First-principles data

| formula | space group | functional | result |
|---|---|---|---|
| DyPm₂K₃S₆ | C2/m, no. 12 | r2SCAN+rVV10 | number of electrons in occupied 3p states per K atom 6.0; potassium 3p band centre (filled states only, valence band top at zero) -12.64 eV; number of electrons in occupied 5d states per Pm atom 1.8; number of electrons in occupied 5d states per Dy atom 1.8; number of electrons in occupied 3p states per S atom 4.9; sulfur 3p band centre (filled states only, valence band top at zero) -1.34 eV |
| BiNa₄H | C2/m, no. 12 | r2SCAN shifted to the HSE06 gap + SOC | index of refraction along b at a wavelength of 589 nm 2.86; refractive index for 589 nm light polarised at an angle of 40° to the a-axis 2.86; refractive index n for 589 nm light polarised at 28° to the c axis 2.89 |